Calculated properties

Within GGA-PBEsol, Ag2HgGeTe4 in I-42m, No. 121 (+1.5% (100) biaxial strain, out-of-plane dimension fixed) is found to have a lowest optical phonon at the zone centre (negative if imaginary) of 26.98 cm⁻¹. Within PET-OMat-S (machine-learned potential), BaHfBi2 in R-3m, No. 166 (-2% (0001) biaxial strain) is found to have a lowest optical phonon at the zone centre (negative if imaginary) of 68.49 cm⁻¹.